Calculated properties

α-SnO (P4/nmm), interstitial F; r2SCAN+rVV10; nearest-neighbour distance dNN of F (neighbour: Sn), charge +1 1.96 Å; nearest-neighbour distance dNN of F (neighbour: O), charge -1 2.45 Å
rutile SnO2, F at an interstitial site; r2SCAN meta-GGA (remark: the guest may have taken a host atom's site; this charge state isn't settled); nearest-neighbour distance dNN of F (neighbour: Sn), charge +2 2.12 Å